Computed values

According to r2SCAN, Rh3ZrHf2 (space group P4/mmm) has an absorption of a small sphere in water (400 to 700 nm) of 19 μm²/μm³ and an absorption of a small sphere in water (700 to 1350 nm) of 5.9 μm²/μm³.